compound, symmetry, theory, remark, Bi2Pd–Bi2Rh mixing energy (I4/mmm endmembers as reference) [meV per atom]
Bi4PdRh, P2/m, HSEsol, doubtful: the cell and its end members may not have kept one structure, -22.39